Relaxed structures from a DFT study of Ba on Al's site in InAl3As4 (P-43m)

They can include metastable forms and reference structures, such as a clean host or a free molecule. Learned potentials proposed many of the starting structures, and made any amorphous part.

A periodic cell (Al17As24BaIn6, charge -1), relaxed in r2SCAN:
48
Lattice="-5.7807 -5.7807 5.7807 -5.7807 5.7807 5.7807 -5.7807 0 -11.5614" pbc="T T T"
Al -8.731 -0.112 -8.584
As -10.017 4.241 -7.309
As -10.091 -1.618 -7.189
As -7.506 1.214 -7.036
Al -8.616 -2.987 -5.716
In -5.736 -0.084 -5.732
Al -8.745 2.783 -5.721
As -9.934 -4.38 -4.267
As -7.256 -1.551 -4.212
As -10.091 1.46 -4.161
As -13.051 4.273 -4.242
Ba -12.011 -2.5 -3.03
Al -2.868 -0.019 -2.87
Al -5.774 -2.898 -2.826
Al -8.572 0.012 -2.808
Al -11.573 2.879 -2.845
As -7.267 -4.304 -1.481
As -4.251 -1.505 -1.473
As -13.03 1.461 -1.494
As -7.197 1.547 -1.489
As -10.016 4.25 -1.507
As -9.794 -1.405 -1.321
In -17.258 -0.03 0.041
In -11.474 -0.012 0.044
In -5.751 -0.006 0.035
Al -8.635 2.89 0.004
Al -8.572 -2.892 0.077
As -13.062 -1.568 1.442
As -10.006 -4.313 1.499
As -4.231 1.488 1.541
As -10.046 1.561 1.543
As -7.252 4.314 1.471
As -7.269 -1.456 1.589
Al -11.565 -2.913 2.793
Al -5.757 2.938 2.833
Al -14.387 -0.055 2.873
Al -8.667 0.054 2.918
Al -5.872 -2.856 2.986
As -10.13 -1.518 4.144
As -7.244 1.611 4.221
As -7.293 -4.321 4.344
Al -8.794 -2.889 5.679
In -5.747 0.084 5.716
In -11.492 0.009 5.762
Al -8.649 2.896 5.814
As -7.955 -0.861 6.646
As -10.181 1.649 7.322
Al -8.806 0.144 8.663

A periodic cell (Al17As24BaIn6, charge +1), relaxed in r2SCAN with forces of up to 0.11 eV/Å left:
48
Lattice="-5.7807 -5.7807 5.7807 -5.7807 5.7807 5.7807 -5.7807 0 -11.5614" pbc="T T T"
As -10.088 -1.641 -7.249
As -7.67 0.941 -6.731
In -11.421 0.107 -5.889
Al -8.646 -2.964 -5.693
In -5.581 -0.147 -5.646
Al -8.768 2.859 -5.604
As -13.004 4.285 -4.29
As -10.017 -4.282 -4.202
As -7.264 -1.549 -4.203
As -10.111 1.471 -4.125
Al -5.793 2.862 -2.952
Ba -12.536 -2.854 -2.887
Al -2.836 -0.01 -2.895
Al -8.618 -0.029 -2.798
Al -11.607 2.907 -2.815
As -7.257 -4.281 -1.501
As -15.74 -1.532 -1.532
As -10.002 -1.542 -1.527
As -4.223 -1.501 -1.521
As -13.046 1.485 -1.454
As -7.208 1.506 -1.487
As -9.983 4.242 -1.534
Al -8.634 -2.851 -0.03
In -17.195 0.015 0.031
In -11.432 -0.03 -0.025
In -5.702 -0.007 -0.004
Al -8.605 2.886 -0.01
As -9.978 -4.255 1.519
As -13.02 -1.511 1.464
As -7.269 -1.453 1.483
As -10.025 1.545 1.487
As -4.172 1.517 1.526
As -7.226 4.298 1.475
Al -8.637 0.051 2.843
Al -5.725 2.936 2.841
Al -5.881 -2.873 2.882
Al -2.959 -0.181 2.902
Al -14.395 -0.001 2.859
Al -11.524 2.862 2.925
As -10.093 -1.465 4.148
As -7.238 1.575 4.206
As -7.243 -4.318 4.302
Al -8.767 -2.896 5.598
In -11.524 0.018 5.747
Al -8.613 2.928 5.759
As -7.769 -0.926 6.721
As -10.116 1.635 7.245
Al -8.788 0.207 8.683

A periodic cell (Al17As24BaIn6, charge +1, atomic moments summing to 1 μB), relaxed in r2SCAN with forces of up to 0.16 eV/Å left:
48
Lattice="-5.7807 -5.7807 5.7807 -5.7807 5.7807 5.7807 -5.7807 0 -11.5614" pbc="T T T"
As -7.752 0.939 -6.764
In -11.456 0.041 -5.857
Al -8.647 -2.975 -5.715
In -5.583 -0.095 -5.745
Al -8.824 2.855 -5.624
As -7.241 -1.516 -4.278
As -13.031 4.274 -4.279
As -10.023 -4.273 -4.204
As -10.129 1.452 -4.132
Al -8.541 0.03 -2.85
Al -2.862 -0.027 -2.906
Al -11.621 2.887 -2.828
Ba -12.232 -2.655 -2.619
As -9.98 4.235 -1.572
As -7.248 -4.291 -1.537
As -15.798 -1.532 -1.522
As -4.24 -1.507 -1.517
As -13.059 1.452 -1.476
As -7.165 1.549 -1.514
As -9.798 -1.417 -1.425
Al -8.554 -2.875 0.005
In -17.244 0.028 0.049
In -11.412 0.009 -0.014
In -5.723 -0.009 -0.01
Al -8.606 2.887 -0.035
As -13.019 -1.525 1.404
As -9.973 -4.26 1.484
As -7.242 -1.455 1.522
As -4.218 1.505 1.535
As -10.013 1.565 1.495
As -7.247 4.284 1.474
Al -11.541 -2.886 2.796
Al -14.391 -0.011 2.818
Al -5.884 -2.898 2.912
Al -3 -0.183 2.884
Al -8.642 0.047 2.854
Al -11.525 2.887 2.907
Al -5.765 2.91 2.858
As -10.085 -1.471 4.144
As -7.282 -4.337 4.296
As -4.325 -1.669 4.315
As -7.261 1.546 4.252
Al -8.791 -2.935 5.624
In -11.537 -0.01 5.729
Al -8.643 2.914 5.778
As -7.8 -1.015 6.768
As -10.158 1.612 7.238
Al -8.834 0.172 8.671

A periodic cell (Al17As24BaIn6, charge +3), relaxed in r2SCAN with forces of up to 0.11 eV/Å left:
48
Lattice="-5.7807 -5.7807 5.7807 -5.7807 5.7807 5.7807 -5.7807 0 -11.5614" pbc="T T T"
As -7.69 0.922 -6.671
In -11.44 0.062 -5.88
In -11.484 -5.696 -5.684
Al -8.627 -2.941 -5.723
In -5.494 -0.093 -5.714
Al -8.811 2.852 -5.571
As -7.219 -1.517 -4.296
As -13.017 4.293 -4.26
As -9.965 -4.161 -4.095
As -10.149 1.444 -4.12
Al -8.552 -0.005 -2.901
Al -2.817 -0.034 -2.892
Ba -12.624 -2.792 -2.787
Al -11.616 2.903 -2.815
As -9.961 4.227 -1.567
As -9.839 -1.559 -1.534
As -15.775 -1.502 -1.472
As -4.214 -1.516 -1.545
As -13.057 1.463 -1.471
As -7.181 1.488 -1.511
In -11.481 -0.08 -0.074
Al -8.578 2.874 -0.052
Al -8.54 -2.931 -0.008
In -5.667 -0.006 -0.011
As -10.001 1.508 1.42
As -9.942 -4.252 1.525
As -13.03 -1.521 1.453
As -7.25 -1.432 1.473
As -7.224 4.274 1.474
As -4.172 1.519 1.553
Al -11.551 -2.921 2.817
Al -8.641 0.035 2.832
Al -5.9 -2.881 2.874
Al -2.97 -0.18 2.929
Al -14.358 0.002 2.884
Al -11.486 2.86 2.876
Al -5.731 2.933 2.874
As -10.089 -1.47 4.13
As -7.266 1.555 4.219
As -7.266 -4.297 4.305
As -4.325 -1.663 4.302
As -12.97 1.488 4.257
Al -8.782 -2.896 5.615
In -11.49 -0.016 5.751
Al -8.618 2.927 5.769
As -7.803 -0.927 6.733
As -10.13 1.641 7.248
Al -8.833 0.204 8.687

A periodic cell (Al17As24BaIn6, charge +3, atomic moments summing to 1.1 μB), relaxed in r2SCAN with forces of up to 0.12 eV/Å left:
48
Lattice="-5.7807 -5.7807 5.7807 -5.7807 5.7807 5.7807 -5.7807 0 -11.5614" pbc="T T T"
As -7.681 0.861 -6.649
In -11.449 0.072 -5.874
In -11.459 -5.717 -5.694
Al -8.656 -2.947 -5.73
In -5.447 -0.08 -5.728
Al -8.806 2.831 -5.571
As -7.269 -1.485 -4.304
As -13.013 4.291 -4.27
As -9.974 -4.205 -4.128
As -10.158 1.45 -4.111
Al -5.775 2.856 -2.957
Al -8.584 0.018 -2.852
Al -2.802 -0.022 -2.884
Ba -12.573 -2.846 -2.803
Al -11.62 2.912 -2.815
As -7.207 -4.255 -1.565
As -9.943 4.217 -1.568
As -9.882 -1.551 -1.522
As -15.769 -1.52 -1.475
As -4.202 -1.502 -1.537
As -13.068 1.482 -1.473
As -7.177 1.494 -1.495
In -11.498 -0.055 -0.058
Al -8.549 -2.909 -0.012
In -5.673 -0.012 -0.002
Al -8.569 2.877 -0.034
As -10.001 1.508 1.421
As -9.929 -4.246 1.541
As -13.024 -1.543 1.451
As -7.251 -1.444 1.476
As -7.215 4.294 1.471
As -4.166 1.516 1.564
Al -8.641 0.036 2.835
Al -5.898 -2.887 2.876
Al -2.975 -0.204 2.925
Al -14.355 -0.004 2.857
Al -11.453 2.886 2.855
Al -5.73 2.935 2.866
As -10.091 -1.467 4.135
As -7.268 1.561 4.216
As -7.249 -4.302 4.318
As -4.341 -1.658 4.308
Al -8.79 -2.904 5.61
In -11.5 0.013 5.732
Al -8.612 2.929 5.767
As -7.813 -0.93 6.74
As -10.124 1.64 7.234
Al -8.833 0.204 8.699

A periodic cell (Al17As24BaIn6, atomic moments summing to 0.5 μB), relaxed in r2SCAN with forces of up to 0.16 eV/Å left:
48
Lattice="-5.7807 -5.7807 5.7807 -5.7807 5.7807 5.7807 -5.7807 0 -11.5614" pbc="T T T"
As -7.715 0.955 -6.751
In -11.436 0.09 -5.87
Al -8.632 -2.953 -5.707
In -5.632 -0.121 -5.678
Al -8.776 2.845 -5.639
As -13.017 4.288 -4.279
As -9.983 -4.305 -4.229
As -7.234 -1.557 -4.207
As -10.112 1.482 -4.13
Al -5.792 2.871 -2.969
Ba -12.39 -2.818 -2.867
Al -2.853 -0.017 -2.895
Al -8.592 -0.012 -2.826
Al -11.605 2.9 -2.821
As -7.256 -4.303 -1.489
As -15.757 -1.526 -1.54
As -9.929 -1.501 -1.488
As -4.231 -1.514 -1.513
As -13.051 1.481 -1.466
As -7.203 1.517 -1.492
As -9.994 4.251 -1.531
Al -8.609 -2.861 -0.004
In -17.212 0.009 0.024
In -11.436 -0.02 -0.021
In -5.705 -0.004 0
Al -8.616 2.889 -0.012
As -13.03 -1.523 1.441
As -9.988 -4.267 1.506
As -7.266 -1.448 1.505
As -10.025 1.543 1.501
As -4.186 1.517 1.523
As -7.237 4.303 1.469
Al -5.737 2.937 2.834
Al -5.885 -2.878 2.903
Al -2.968 -0.162 2.917
Al -14.388 -0.018 2.854
Al -8.635 0.053 2.869
Al -11.537 2.852 2.937
As -10.104 -1.481 4.139
As -7.221 1.581 4.213
As -7.269 -4.322 4.305
As -4.322 -1.646 4.311
Al -8.768 -2.88 5.621
In -11.506 0.006 5.754
Al -8.615 2.913 5.771
As -7.793 -0.929 6.716
As -10.135 1.637 7.26
Al -8.784 0.182 8.658

A periodic cell (Al17As24BaIn6, charge +2, atomic moments summing to 0.5 μB), relaxed in r2SCAN with forces of up to 0.12 eV/Å left:
48
Lattice="-5.7807 -5.7807 5.7807 -5.7807 5.7807 5.7807 -5.7807 0 -11.5614" pbc="T T T"
As -7.381 1.369 -7.297
As -10.057 4.208 -7.253
Al -8.689 -3.045 -5.787
In -5.866 -0.105 -5.849
Al -8.709 2.701 -5.793
In -11.53 5.76 -5.755
As -10.053 -4.326 -4.265
As -7.334 -1.579 -4.266
As -4.334 1.315 -4.255
As -13.048 4.215 -4.289
As -10.051 1.344 -4.158
Al -2.897 -0.116 -2.881
Al -11.561 2.833 -2.899
Al -5.819 -2.846 -2.823
Al -8.379 0.073 -2.795
Ba -11.448 -2.058 -2.574
As -4.278 -1.542 -1.453
As -13.003 1.39 -1.519
As -7.132 1.66 -1.49
As -10.063 4.224 -1.544
As -9.22 -1.146 -0.663
Al -8.618 -3.368 0.019
In -5.678 0.091 -0.044
Al -8.65 2.933 -0.027
In -11.527 0.122 0.267
As -7.485 -1.319 1.262
As -13.075 -1.609 1.403
As -4.234 1.484 1.542
As -7.256 4.246 1.5
As -10.026 1.68 1.599
Al -11.507 -2.868 2.77
Al -14.477 -0.098 2.787
Al -5.855 -2.997 2.856
Al -2.893 -0.105 2.88
Al -8.704 0.099 2.91
Al -5.75 2.889 2.867
As -10.044 -1.515 4.146
As -7.321 -4.353 4.239
As -4.314 -1.63 4.205
As -13.004 1.329 4.182
As -7.245 1.517 4.265
Al -8.794 -3.002 5.641
In -11.529 -0.118 5.737
In -5.699 -0.019 5.683
Al -8.648 2.863 5.788
As -7.757 -1.171 6.847
As -10.134 1.511 7.215
Al -8.838 0.051 8.71

A periodic cell (Al17As24BaIn6, charge +2, atomic moments summing to 1.5 μB), relaxed in r2SCAN with forces of up to 0.15 eV/Å left:
48
Lattice="-5.7807 -5.7807 5.7807 -5.7807 5.7807 5.7807 -5.7807 0 -11.5614" pbc="T T T"
As -10.017 4.244 -7.292
As -7.71 0.954 -6.832
In -5.584 -0.118 -5.767
Al -8.661 -2.996 -5.72
Al -8.836 2.817 -5.647
As -7.223 -1.558 -4.3
As -13.013 4.246 -4.297
As -10.047 -4.238 -4.164
As -10.141 1.412 -4.154
Al -2.834 -0.054 -2.909
Al -8.477 0.056 -2.941
Al -11.607 2.871 -2.841
Ba -12.156 -2.477 -2.466
As -9.974 4.21 -1.578
As -4.216 -1.524 -1.523
As -13.068 1.438 -1.5
As -7.154 1.528 -1.511
As -9.581 -1.231 -1.197
In -5.69 -0.022 -0.017
Al -8.589 2.882 -0.044
Al -8.474 -2.994 0.056
In -17.246 0.036 0.066
In -11.505 0.067 0.076
As -13.042 -1.569 1.416
As -9.974 -4.304 1.486
As -7.215 -1.47 1.513
As -4.209 1.492 1.527
As -9.973 1.552 1.508
As -7.226 4.265 1.465
Al -11.525 -2.909 2.793
Al -2.975 -0.194 2.845
Al -14.41 -0.018 2.815
Al -5.848 -2.928 2.899
Al -8.624 0.006 2.865
Al -11.504 2.877 2.91
Al -5.746 2.897 2.854
As -10.068 -1.51 4.145
As -13.001 1.446 4.222
As -7.245 1.522 4.232
As -7.257 -4.352 4.281
As -4.293 -1.673 4.29
Al -8.771 -2.977 5.617
In -11.511 -0.043 5.724
In -5.679 0.003 5.671
Al -8.621 2.886 5.76
As -7.769 -1.077 6.778
As -10.131 1.586 7.215
Al -8.836 0.135 8.654

A periodic cell (Al17As24BaIn6, charge +1), relaxed in r2SCAN with forces of up to 0.15 eV/Å left:
48
Lattice="-5.7807 -5.7807 5.7807 -5.7807 5.7807 5.7807 -5.7807 0 -11.5614" pbc="T T T"
Al -8.653 -0.057 -8.674
As -10.013 -1.592 -7.294
As -7.331 1.439 -7.323
In -5.805 -0.027 -5.868
Al -8.631 -3.021 -5.789
Al -8.691 2.755 -5.827
As -10.004 -4.325 -4.293
As -7.259 -1.544 -4.315
As -10.075 1.395 -4.26
As -13.041 4.24 -4.288
Al -5.782 -2.862 -2.859
Ba -11.534 -1.972 -2.875
Al -2.876 -0.055 -2.925
Al -8.457 0.074 -2.911
Al -11.551 2.848 -2.919
As -7.272 -4.32 -1.552
As -13.022 1.398 -1.573
As -10.053 4.237 -1.556
As -4.26 -1.51 -1.507
As -7.168 1.577 -1.5
As -9.489 -1.12 -0.997
Al -8.658 2.908 -0.055
In -17.297 -0.018 0.025
In -5.755 -0.021 -0.004
Al -8.519 -3.035 0.11
In -11.561 0.073 0.156
As -13.085 -1.58 1.444
As -7.267 4.27 1.448
As -10.049 -4.354 1.47
As -4.264 1.466 1.497
As -10.021 1.597 1.54
As -7.236 -1.476 1.559
Al -11.515 -2.889 2.789
Al -14.454 -0.046 2.827
Al -5.754 2.912 2.813
Al -5.8 -2.9 2.924
Al -8.65 0.04 2.863
As -10.077 -1.478 4.145
As -7.274 -4.352 4.243
As -7.284 1.576 4.209
As -4.277 4.234 4.262
Al -8.801 -3.029 5.606
In -5.75 0.033 5.593
In -11.549 -0.028 5.719
Al -8.654 2.904 5.778
As -7.8 -1.157 6.758
As -10.14 1.569 7.219
Al -8.854 0.066 8.631

A periodic cell (Al17As24BaIn6, atomic moments summing to 0.5 μB), relaxed in r2SCAN with forces of up to 0.18 eV/Å left:
48
Lattice="-5.7807 -5.7807 5.7807 -5.7807 5.7807 5.7807 -5.7807 0 -11.5614" pbc="T T T"
Al -8.7 -0.091 -8.631
As -10.037 -1.615 -7.224
As -7.387 1.365 -7.247
In -5.797 -0.056 -5.818
Al -8.725 2.747 -5.797
Al -8.623 -3.026 -5.743
In -11.522 5.743 -5.731
As -9.982 -4.369 -4.269
As -7.264 -1.553 -4.265
As -13.063 4.231 -4.255
As -10.094 1.401 -4.228
Ba -11.636 -2.12 -2.863
Al -2.887 -0.051 -2.89
Al -8.51 0.046 -2.867
Al -11.567 2.841 -2.884
Al -5.782 -2.88 -2.833
As -7.273 -4.329 -1.519
As -4.272 -1.512 -1.475
As -13.036 1.401 -1.536
As -7.182 1.564 -1.5
As -10.05 4.223 -1.526
As -9.538 -1.17 -1.037
In -5.79 -0.031 0.023
Al -8.658 2.881 -0.023
Al -8.525 -2.998 0.124
In -11.538 0.034 0.132
As -13.089 -1.595 1.438
As -10.044 -4.354 1.484
As -4.279 1.453 1.524
As -7.277 4.273 1.469
As -7.236 -1.506 1.607
As -10.043 1.572 1.558
Al -11.54 -2.903 2.791
Al -5.774 2.907 2.833
Al -14.43 -0.074 2.856
Al -8.668 0.017 2.886
Al -5.82 -2.897 2.983
As -10.105 -1.515 4.154
As -7.293 1.573 4.218
As -7.292 -4.355 4.3
As -4.282 4.229 4.269
In -5.774 0.042 5.636
Al -8.817 -2.997 5.651
In -11.538 -0.035 5.744
Al -8.67 2.886 5.801
As -7.853 -1.094 6.758
As -10.169 1.583 7.272
Al -8.851 0.078 8.652

A periodic cell (Al17As24BaIn6, atomic moments summing to 0.5 μB), relaxed in r2SCAN with forces of up to 0.15 eV/Å left:
48
Lattice="-5.7807 -5.7807 5.7807 -5.7807 5.7807 5.7807 -5.7807 0 -11.5614" pbc="T T T"
As -7.283 -1.498 -10.034
Al -8.73 -0.104 -8.58
As -10.116 -1.617 -7.214
As -7.474 1.222 -7.03
Al -8.591 -2.963 -5.756
In -11.476 5.72 -5.77
In -5.724 -0.089 -5.714
Al -8.714 2.806 -5.734
As -9.802 -4.495 -4.357
As -7.269 -1.542 -4.228
As -10.089 1.481 -4.194
Ba -12.05 -2.792 -3.338
Al -5.797 2.822 -2.971
Al -2.878 -0.023 -2.866
Al -11.574 2.892 -2.87
Al -8.629 -0.02 -2.826
As -7.286 -4.298 -1.493
As -9.954 -1.505 -1.466
As -4.28 -1.516 -1.505
As -13.029 1.472 -1.523
As -7.243 1.508 -1.49
As -10.029 4.246 -1.509
Al -8.648 -2.884 0.009
In -11.498 -0.051 -0.019
In -5.766 -0.019 0.009
Al -8.659 2.878 -0.007
As -13.026 -1.588 1.446
As -10.003 -4.309 1.508
As -7.311 -1.466 1.526
As -10.079 1.532 1.49
As -4.243 1.483 1.531
As -7.28 4.29 1.486
Al -5.774 2.918 2.827
Al -5.905 -2.854 2.941
Al -14.336 -0.115 2.897
Al -8.695 0.048 2.861
Al -11.574 2.861 2.917
As -10.168 -1.469 4.144
As -7.305 1.596 4.21
As -4.241 4.22 4.235
As -7.296 -4.306 4.347
Al -8.873 -2.902 5.622
In -5.729 0.133 5.673
In -11.566 0.018 5.776
Al -8.675 2.926 5.797
As -7.949 -0.87 6.672
As -10.182 1.637 7.291
Al -8.842 0.169 8.707

A periodic cell (Al17As24BaIn6, charge -1), relaxed in r2SCAN with forces of up to 0.14 eV/Å left:
48
Lattice="-5.7807 -5.7807 5.7807 -5.7807 5.7807 5.7807 -5.7807 0 -11.5614" pbc="T T T"
As -7.903 0.846 -6.688
Al -8.67 -2.96 -5.734
In -5.722 -0.121 -5.733
Al -8.836 2.818 -5.671
As -10.004 -4.341 -4.273
As -7.24 -1.598 -4.214
As -10.17 1.477 -4.148
Al -8.569 0.034 -2.894
Al -2.901 -0.037 -2.924
Al -11.641 2.879 -2.83
Ba -12.093 -2.882 -2.508
As -7.28 -4.343 -1.503
As -4.262 -1.53 -1.514
As -13.095 1.461 -1.493
As -7.198 1.55 -1.537
As -10.024 4.245 -1.549
As -9.772 -1.366 -1.397
Al -8.574 -2.87 0.011
In -17.284 -0.008 0.006
In -11.467 0.013 -0.023
In -5.759 -0.017 -0.02
Al -8.643 2.878 -0.035
As -10.016 -4.286 1.448
As -13.043 -1.558 1.399
As -7.243 -1.495 1.538
As -1.507 -1.505 1.505
As -10.033 1.537 1.512
As -4.252 1.49 1.491
As -7.27 4.276 1.461
Al -11.546 -2.893 2.786
Al -14.412 -0.044 2.808
Al -5.777 2.893 2.836
Al -5.876 -2.953 2.916
Al -3.026 -0.158 2.905
Al -8.64 0.025 2.865
Al -11.555 2.83 2.944
As -10.085 -1.507 4.141
As -7.254 1.547 4.231
As -4.26 4.24 4.228
As -7.336 -4.35 4.285
As -4.374 -1.671 4.296
Al -8.754 -2.873 5.67
In -11.518 -0.039 5.74
In -5.745 0.017 5.721
Al -8.652 2.886 5.773
As -7.611 -1.22 6.941
As -10.14 1.568 7.254
Al -8.762 0.075 8.594

A periodic cell (Al17As24BaIn6, charge -1), relaxed in r2SCAN with forces of up to 0.15 eV/Å left:
48
Lattice="-5.7807 -5.7807 5.7807 -5.7807 5.7807 5.7807 -5.7807 0 -11.5614" pbc="T T T"
As -7.684 1.033 -6.882
In -11.487 0.033 -5.843
Al -8.636 -2.976 -5.718
In -5.705 -0.107 -5.738
Al -8.791 2.791 -5.695
As -13.05 4.266 -4.263
As -9.982 -4.342 -4.249
As -7.227 -1.571 -4.223
As -10.121 1.463 -4.146
Al -8.54 0.03 -2.857
Al -2.878 -0.036 -2.901
Al -11.61 2.871 -2.833
Ba -12.113 -2.609 -2.743
As -7.251 -4.333 -1.494
As -15.794 -1.532 -1.536
As -4.249 -1.527 -1.495
As -13.057 1.446 -1.481
As -7.177 1.549 -1.511
As -10.012 4.238 -1.535
As -9.736 -1.39 -1.359
In -17.259 -0.016 0.03
In -11.428 -0.003 0.008
In -5.736 -0.012 0.006
Al -8.624 2.886 -0.02
Al -8.547 -2.898 0.051
As -13.048 -1.552 1.401
As -10.008 -4.3 1.479
As -10.015 1.547 1.526
As -4.229 1.491 1.521
As -7.249 4.293 1.464
As -7.247 -1.468 1.556
Al -11.556 -2.893 2.781
Al -14.392 -0.048 2.839
Al -5.758 2.92 2.838
Al -5.881 -2.906 2.949
Al -2.985 -0.151 2.932
Al -8.635 0.036 2.902
Al -11.544 2.852 2.943
As -10.097 -1.52 4.139
As -7.224 1.57 4.23
As -7.307 -4.35 4.309
As -4.33 -1.663 4.325
Al -8.764 -2.896 5.67
In -11.489 -0.026 5.749
Al -8.636 2.88 5.791
As -7.808 -1.002 6.745
As -10.165 1.617 7.279
Al -8.791 0.124 8.621

A periodic cell (Al17As24BaIn6, charge +3, atomic moments summing to 1 μB), relaxed in r2SCAN with forces of up to 0.11 eV/Å left:
48
Lattice="-5.7807 -5.7807 5.7807 -5.7807 5.7807 5.7807 -5.7807 0 -11.5614" pbc="T T T"
As -10.046 4.236 -7.254
As -7.677 1.03 -6.974
Al -8.721 -3.02 -5.78
In -5.684 -0.175 -5.805
In -11.469 -0.046 -5.842
In -11.508 -5.739 -5.738
Al -8.828 2.772 -5.674
As -7.327 -1.561 -4.296
As -4.277 1.364 -4.271
As -10.094 -4.233 -4.195
As -10.103 1.342 -4.114
Al -2.867 -0.117 -2.902
Al -11.597 2.855 -2.879
Al -5.781 -2.826 -2.85
Al -8.403 0.065 -2.814
Ba -11.781 -2.293 -2.247
As -9.998 4.213 -1.605
As -4.25 -1.527 -1.475
As -13.033 1.424 -1.502
As -7.112 1.655 -1.54
As -9.245 -1.144 -0.735
In -5.654 0.106 -0.081
Al -8.589 2.938 -0.057
Al -8.559 -3.344 -0.022
In -11.481 0.195 0.227
As -7.494 -1.289 1.19
As -13.033 -1.572 1.359
As -4.218 1.509 1.529
As -7.218 4.26 1.48
As -9.976 1.713 1.577
Al -14.453 -0.05 2.741
Al -5.877 -3.02 2.812
Al -11.494 -2.844 2.752
Al -2.988 -0.199 2.799
Al -8.682 0.104 2.885
Al -5.744 2.892 2.876
As -10.016 -1.506 4.123
As -12.963 1.341 4.14
As -7.315 -4.348 4.228
As -4.369 -1.663 4.199
As -7.22 1.495 4.264
Al -8.765 -2.972 5.628
In -11.493 -0.108 5.708
Al -8.626 2.862 5.754
As -7.7 -1.195 6.894
As -10.112 1.521 7.187
As -7.25 4.227 7.24
Al -8.821 0.077 8.693

A periodic cell (Al17As24BaIn6, atomic moments summing to 0.5 μB), relaxed in r2SCAN with forces of up to 0.15 eV/Å left:
48
Lattice="-5.7807 -5.7807 5.7807 -5.7807 5.7807 5.7807 -5.7807 0 -11.5614" pbc="T T T"
Al -8.686 -0.09 -8.637
As -7.357 1.389 -7.283
As -10.024 -1.612 -7.223
Al -8.612 -3.042 -5.759
In -5.809 -0.057 -5.83
Al -8.712 2.739 -5.813
In -11.531 5.719 -5.744
As -9.955 -4.416 -4.303
As -7.268 -1.561 -4.265
As -13.06 4.216 -4.255
As -10.081 1.388 -4.243
Ba -11.496 -2.127 -2.88
Al -2.882 -0.062 -2.89
Al -8.483 0.067 -2.87
Al -11.551 2.827 -2.894
Al -5.779 -2.884 -2.828
As -7.273 -4.34 -1.52
As -4.268 -1.522 -1.47
As -13.025 1.388 -1.549
As -7.162 1.569 -1.489
As -10.051 4.215 -1.526
As -9.474 -1.104 -0.97
In -5.787 -0.046 0.033
Al -8.662 2.874 -0.019
Al -8.517 -3.012 0.131
In -11.556 0.037 0.146
As -13.078 -1.619 1.439
As -10.044 -4.368 1.481
As -4.278 1.442 1.522
As -7.277 4.259 1.473
As -7.225 -1.524 1.62
As -10.04 1.565 1.569
Al -11.518 -2.907 2.797
Al -5.77 2.891 2.835
Al -14.418 -0.097 2.853
Al -8.661 0.005 2.894
Al -5.795 -2.916 2.988
As -10.093 -1.522 4.167
As -7.29 1.56 4.224
As -7.288 -4.364 4.296
As -4.285 4.214 4.268
In -5.793 0.016 5.644
Al -8.807 -3.008 5.656
In -11.537 -0.046 5.752
Al -8.671 2.869 5.806
As -7.79 -1.182 6.818
As -10.151 1.553 7.28
Al -8.824 0.034 8.646

A periodic cell (Al35As48BaIn12, charge -1), relaxed in r2SCAN with forces of up to 0.16 eV/Å left:
96
Lattice="5.7807 11.5614 5.7807 5.7807 5.7807 -11.5614 -5.7807 11.5614 -5.7807" pbc="T T T"
Al -0.004 14.457 -14.452
As 1.51 15.846 -13.082
In 0.021 11.576 -11.584
Al 2.869 14.454 -11.569
In 0.007 17.301 -11.528
Al 2.945 20.238 -11.536
As 3.617 10.686 -10.702
As 1.375 13.209 -10.058
As 4.281 15.821 -10.066
As 1.52 18.843 -10.061
As 7.311 13.047 -10.028
As -1.564 15.851 -10.038
As 4.279 21.631 -10.046
Ba 5.335 8.982 -8.837
Al 0.016 8.665 -8.681
Al -2.865 11.555 -8.682
Al 2.743 11.693 -8.715
Al 5.78 14.436 -8.673
Al -0.073 14.532 -8.654
Al 2.886 17.317 -8.679
Al 0 20.217 -8.682
Al 5.722 20.195 -8.73
Al 2.883 23.124 -8.664
Al 8.651 23.118 -8.671
As 7.168 21.596 -7.41
As 1.544 10.035 -7.299
As 4.279 13.035 -7.3
As -1.479 13.066 -7.32
As 1.504 15.838 -7.278
As 7.284 15.823 -7.283
As 4.26 18.823 -7.297
As 10.049 18.84 -7.274
As 1.501 21.608 -7.288
As 4.262 24.641 -7.289
As 7.525 10.186 -7.154
As 3.995 7.01 -7.047
Al 8.541 20.247 -5.904
In -0.015 5.782 -5.763
In -5.727 11.573 -5.769
In 0.026 11.567 -5.818
In 5.85 11.568 -5.768
Al -2.842 14.394 -5.779
Al 2.894 14.43 -5.793
Al 8.69 14.464 -5.769
In 0.013 17.346 -5.773
In 5.788 17.343 -5.779
Al 2.906 20.229 -5.789
Al 2.815 8.591 -5.706
As 4.287 10.032 -4.311
As -1.476 10.058 -4.331
As -4.126 12.99 -4.321
As 1.52 13.052 -4.277
As -1.482 15.833 -4.276
As 4.267 15.827 -4.292
As 10.063 15.858 -4.272
As 1.529 18.85 -4.279
As 7.311 18.836 -4.268
As 4.302 21.618 -4.296
As 1.428 7.275 -4.189
As 7.29 13.101 -4.246
Al 2.855 5.772 -2.864
Al -0.035 8.718 -2.903
Al -2.843 11.527 -2.923
Al 2.89 11.515 -2.908
Al 0.011 14.438 -2.89
Al 5.721 14.412 -2.882
Al 2.895 17.328 -2.892
Al 0.047 20.264 -2.908
Al 8.584 17.238 -2.841
Al -2.792 17.375 -2.843
As -1.533 7.362 -1.574
As 1.505 4.238 -1.472
As 4.273 7.278 -1.508
As 1.51 10.037 -1.503
As 4.23 13.032 -1.509
As -1.494 13.055 -1.512
As 1.505 15.833 -1.5
As 7.184 15.758 -1.484
As 4.28 18.843 -1.522
As -1.441 18.923 -1.51
As 1.528 21.626 -1.524
In 0.023 5.882 -0.094
Al 2.894 8.654 0.007
In 0.008 11.549 -0.01
In 5.781 11.564 -0.007
Al 2.878 14.437 0.009
Al 8.648 14.443 0.008
In -0.002 17.352 -0.002
Al 2.899 20.23 -0.017
As 4.282 10.054 1.495
As 1.507 13.04 1.508
As 7.28 13.056 1.52
As 4.259 15.825 1.515
As 1.508 18.861 1.499
Al 2.898 11.542 2.898
Al 5.769 14.443 2.902
